Simulation summary

- hexagonal-diamond germanium, biaxially strained by +3.6% in the (10$\bar{1}$0) plane, cell otherwise fixed: GFN1-xTB (tight binding) strain energy 28.35 meV per atom, average of the two in-plane principal stresses (tension taken as positive) 4.670 GPa
- ZnIn$_2$O$_4$ (zinc indate) in Pnma: PBEsol electron band mass 0.22 m0